Computed values

Q: What does HSE06 ΔSCF on r²SCAN+rVV10 geometries give for an F atom (bonded to Hf of the surface; F-surface Hf 1.97 Å) of reacted NF3 (split into NO (with O from the slab, on O) and 3 × F (on Hf)) on hydroxylated (001) surface of monoclinic HfO$_{2}$ with 7.6 bridging OH groups per nm² (coverage 0.95 per nm²) (remark: its lab check passed, but had no case like this; other products may be lower)?
A: The E$_{B}$(F 1s) (adsorbate-free surface E$_{vac}$ = 0, calibrated to one experimental line) is 688.54 eV.

Task: estimate the r²SCAN+rVV10 result for La-doped polar orthorhombic Hf$_{0.75}$Zr$_{0.25}$O$_{2}$ (Pca2₁) with La on 6.25% of cation sites and charge-compensating vacancies on 1.56% of O sites (stress-free, one quasi-random Hf23Zr7La2O63 cell, uniform polarization reversal with the polar and spacer layers swapping roles) (remark: not checked against measurements).
Answer: ΔE$_{sw}$ (switching barrier) 63.4 meV per formula unit, energy difference between the reversed and initial states at fixed dopant positions 31.7 meV per formula unit and P$_{sp}$ (half the switching charge along c) 46.5 μC cm⁻²

Q: What does r²SCAN+rVV10 give for the reaction Ti-O + H2S → Ti-SH + H-O of one molecule with one Ti-O bond in non-crystalline TiO$_{2}$ (at one 1.94 Å bond picked as typical, with the attacked Ti bonded to 6 O, and the leaving O to 3 Ti at angles of 113° and 134° to the bond, in the product) (remark: a learned potential made the glass; other bonds change too; the molecule splits at another bond first)?
A: The Ti···O separation of the attacked centre and the leaving atom is 2.88 Å, the r(Ti_attacked–S_molecule) is 2.65 Å, the separation between the incoming molecule's S and the transferred H is 3.65 Å and the O(leaving)–H(transferred) distance is 1.00 Å.

Q: What does r²SCAN+rVV10 give for orthorhombic antipolar Hf$_{0.5}$Zr$_{0.5}$O$_{2}$ (space group No. 61, Pbca) containing lutetium on 6.25% of its cation sites and charge-balancing oxygen vacancies on 1.56% of its O sites (clamped to the polar phase's (001) plane at +2% biaxial strain, in its own lowest orientation, one quasi-random Hf15Zr15Lu2O63 cell) (remark: not checked against measurements)?
A: The smallest of the three pseudocubic lattice parameters is 4.949 Å, the intermediate pseudocubic lattice constant is 5.152 Å and the long-axis lattice parameter of the pseudocubic cell is 5.360 Å.

Q: What does rev-vdW-DF2 give for an ordered monolayer of the carboxylic acid C19H38O2 (R-COOH → RCOO* + H*, R = octadecyl, H* on a surface anion) on bare AlN(10-10) (4.32 molecules per nm², 2 per cell) (remark: this kind of calculation missed its lab check; such changes were mostly too negative)?
A: The ΔΦ (vacuum level shift, no band bending) is -0.65 eV.

Q: What does DFT-r2SCAN give for arsenic vacancy near the interface of (110)-oriented In$_{0.5}$Ga$_{0.5}$As with Al$_{2}$O$_{3}$ (3.1 Å into the In0.5Ga0.5As from interface 1, the upper (110) face of In0.5Ga0.5As against Al2O3, at a site bonded to 2 Ga + 2 In, Fermi level at the VBM of In0.5Ga0.5As, against grey As) (remark: one site in one model; not checked against measurements)?
A: The defect formation energy in charge state +3 is 2.42 eV and the defect formation energy in charge state +2 is 2.16 eV.

Q: What does harmonic transition-state theory on RPBE//rev-vdW-DF2 give for CF$_{3}$C(O)$_{2}$CC(CF$_{3}$)O(ads) → CC(CF$_{3}$)O(ads) + CF$_{3}$C(O)O(ads) on Ir(100)?
A: The log10(k$_{f}$/s⁻¹) at 200 °C is 10.4, the log10(k$_{f}$/s⁻¹) at 300 °C is 10.9, the log10(k$_{f}$/s⁻¹) at 400 °C is 11.3 and the log10 k$_{b}$ (s⁻¹ per site, unit coverages) at 300 °C is -2.5.

Q: What does HSE06-D3(BJ)//r²SCAN+rVV10 give for the etch step (*Ge)2(*GeH)Ge(SH) + HF(g) + HF(g) → (*Ge)(*GeH)GeF(SH) + *GeH + HF(g) (HF breaking the Ge-Ge back bond, with a second HF as the proton's relay) on Ge(100)-(2×1):H,SH in which every dimer carries one SH and one H and every SH sits on the same side of the row (at a site where one Ge atom starts bonded to S at 2.26, Ge at 2.45, Ge at 2.46, Ge at 2.50 Å, 1.28 nm² cell) (remark: r2SCAN+rVV10 missed its lab check on barriers)?
A: The activation energy from the adsorbed state is 1.70 eV, the E$_{TS}$ − E$_{separated}$ reactants is 0.84 eV and the transition-state energy relative to the adsorbed products is 0.59 eV.

Q: What does RPBE//rev-vdW-DF2 give for the reaction Pt(CH3)(cod)* → Pt(CH3)* + cod* on Pt(111) (cod: 1,5-cyclooctadiene)?
A: The E$_{a}$ from the adsorbed reactant is 0.92 eV.

Q: What does HSE06 on r²SCAN+rVV10 geometries give for Gd-doped polar orthorhombic HfO$_{2}$ (Pca2₁) with Gd on 12.5% of cation sites and charge-compensating vacancies on 3.12% of O sites (clamped to the polar phase's (111) plane at -2% biaxial strain, in its own lowest orientation, one quasi-random Hf28Gd4O62 cell) (remark: not checked against measurements)?
A: The ΔE relative to the polar Pca2_1 film is -0.4 meV per formula unit.

Task: estimate the DFT-r2SCAN result for V_Ga near the interface of SiO$_{2}$ on the polar faces of Al$_{0.25}$Ga$_{0.75}$N (5.8 Å into the Al0.25Ga0.75N from interface 1, the metal face, (0001), of Al0.25Ga0.75N against SiO2, at a site bonded to 4 N) (remark: one site in one model; the defect moves or rebonds away from this site; includes a wider rearrangement of the stack; not converged with the cell's size; an unsure charge correction; the same calculation in HSE06 missed its lab check).
Answer: effective correlation energy U_eff at charge state +3 1.00 eV

Q: What does harmonic transition-state theory on r²SCAN+rVV10//rev-vdW-DF2 give for the reaction Hf(CH3O)(MeCp)2N* → Hf(MeCp)2N* + CH3O* on Hf/N-terminated HfN(100) (remark: the same calculation in rev-vdW-DF2 missed its lab check on barriers; an adsorbate's ring lies on the surface, and has nearly left its metal)?
A: The log10 k$_{b}$ (s⁻¹ per site, unit coverages) at 300 °C is -0.6.

Task: estimate the LAK on r²SCAN geometries result for a Ga atom (bonded to 4 O; 3.66 Å from the defect) at an O vacancy holding one H (charge +1; as H on metal; the missing O was bonded to 1 Ga and 3 Zn; nearest metals Zn at 1.9 Å, Zn at 1.9 Å, Ga at 2.4 Å, Zn at 3.0 Å and Ga at 3.4 Å) in amorphous In-Ga-Zn oxide (In:Ga:Zn = 1:3:2) (remark: such values missed their lab check; a learned potential made the glass).
Answer: nuclear quadrupole coupling constant C_Q of ⁷¹Ga -19.7 MHz

Task: estimate the DFT-HSE06 result for interstitial Fe in α-Al2O3 (R-3c) (net spin 1 μB at charge +3 and 0 μB at charge +2) (remark: the spin is unsure).
Answer: mass-weighted displacement ΔQ between charge states +3 and +2 1.04 amu^½ Å and ΔR$_{max}$ between charge states +3 and +2 0.07 Å

Q: What does CCSD(T)//ωB97X-D3(BJ) give for gaseous MoO2Cl(NMe2) (name: chloro(dimethylamido)dioxomolybdenum) (remark: not checked against measurements)?
A: The vertical ionization energy is 9.68 eV, the adiabatic ionisation potential (AIP) is 9.18 eV, the vertical electron affinity is 0.48 eV, the adiabatic EA is 1.56 eV and the anion VDE is 2.44 eV.

Q: What does DFT-HSE06 give for Sr on Hf's site in HfZrO4 (Pc) (net spin 1 μB at charge +1 and 0 μB at charge 0) (remark: the same atoms are lower as another defect; the host also self-traps holes; from an extrapolated curve; such barriers missed their lab check, and real ones can be far lower)?
A: The height of the crossing point above the initial-state minimum in the configuration coordinate diagram, hole capture at q = 0 is 0.05 eV and the Marcus barrier for hole capture in charge state 0 is 0.07 eV.

Q: What does r²SCAN+rVV10 give for a surface W atom (bonded to H and 10 W; level with the adsorbate-free surface's top heavy atom; one of 2 alike) beside the adsorbed product of the step NH3 → NH2* + H* (NH3 dissociates at a bond to H) on pristine W(110) (coverage 0.88 per nm²) (remark: the product may have lower forms)?
A: The W-H bond distance is 1.90 Å, the shortest W-W bond distance is 2.66 Å and the largest bonded W–W distance is 3.25 Å.

Task: estimate the HSE06 on r²SCAN geometries result for a Zn atom (bonded to 4 O; to 5 O without the defect; 2.33 Å from the defect) at an O vacancy (charge +2; the missing O was bonded to 1 Ga and 3 Zn; nearest metals Zn at 2.3 Å, Zn at 2.8 Å, Zn at 3.3 Å, Zn at 3.3 Å and Zn at 3.6 Å) in amorphous oxide of Ga and Zn in the atomic ratio 1:2 (remark: such values missed their lab check; a learned potential made the glass; includes a lasting rearrangement of the glass).
Answer: zinc-67 quadrupolar coupling C_Q 33.7 MHz

Task: estimate the rev-vdW-DF2 result for the band of the rock of CH3 bonded to C (mixed with the rock of CH2 bonded to C and O; the highest in wavenumber of 3 such; 3 modes per cell) at the reacting site after the step O-H* + Si(OEt)4 → O-Si(OEt)3* + EtOH on a-InGaZnO$_{4}$ surface at a coverage of 6.9 OH/nm² (1.2 nm² cell) (remark: not checked against measurements; one small patch, and a learned potential made the glass; the product may have lower forms).
Answer: infrared band strength per cell for out-of-plane polarisation 6.0 km/mol

Q: What does LAK on r²SCAN geometries give for an O atom (bonded to 3 Ga; 3.94 Å from the defect) at interstitial H (charge +1; as a hydroxyl; nearest metals Zn at 2.4 Å, Ga at 2.6 Å, In at 2.7 Å, Ga at 2.9 Å and Ga at 3.3 Å) in amorphous 1:4:1 indium-gallium-zinc oxide (remark: such values missed their lab check; a learned potential made the glass)?
A: The electric quadrupole coupling constant C_Q of the O-17 nucleus is 4.48 MHz.

Q: What does ωB97M-V/C-PCM//B3LYP-D4 give for HF$_{2}$⁻-induced splitting of GeH$_{2}$(SiH$_{3}$)-SiH$_{3}$ (SiGe model cluster) at its Ge–Si bond under aqueous conditions (1 further explicit water, etchant at 1 mol/L, direct path with no adduct) (remark: this method missed its lab check; with so few waters the separated reactants lie too high, so the etchant seems too reactive)?
A: The Gibbs free energy of the reactant complex relative to the separated reactants at 25 °C is 38.0 kJ mol⁻¹, the Gibbs energy of the transition state relative to the separated reactants (Si-F forms, Ge-F forms, Ge-Si breaks and H transfer, 25 °C) is 159.7 kJ/mol and the G$_{rel}$ of the product complex (25 °C, reference: infinitely separated reactants) is 24.2 kJ mol⁻¹.

Task: estimate the DFT-PBEsol result for decohesion at a (100) layer of arsenic atoms substituting for iron in elemental iron (Im$\bar{3}$m) (3.22 As per nm² or 1 per 4 primitive cells of the plane, neutral cell, cut between atomic planes 1.39 Å apart).
Answer: traction at a rigid opening displacement of 2.2 Å 8.14 GPa

Task: estimate the r²SCAN on r²SCAN+rVV10 geometries result for the reaction Ge-Ge + HCl → Ge-Cl + H-Ge of one molecule with one Ge-Ge bond in amorphous GeSe (at one 2.47 Å bond picked as typical, with the attacked Ge bonded to 2 Se and 2 Ge, and the leaving Ge to 2 Se and 2 Ge at angles of 91°, 102° and 151° to the bond) (remark: barely checked against measurements; a learned potential made the glass; probably about 0.2 eV too low, to judge by coupled cluster on molecules; the highest of 2 saddles; a higher saddle may lie on the way).
Answer: TS energy (relative to the isolated molecule and bare glass) 1.89 eV and reaction barrier measured from the molecule's most stable state beside the bond 1.98 eV

Q: What does RPBE ΔSCF on r²SCAN+rVV10 geometries give for a Zn atom (bonded to 3 Cu of the surface) of the adsorbed product of the step ZnEt* → Zn* + Et* (earlier: ZnEt2 dissociates at its bond to Et) on bare Cu(111) (coverage 1.14 per nm²) (remark: its lab check passed, but had no case like this; its calibration, in a metal, may not carry over; the product may have lower forms)?
A: The Zn 2p3/2 core-level binding energy relative to E$_{F}$ (calibrated against one experimental peak) is 1021.51 eV.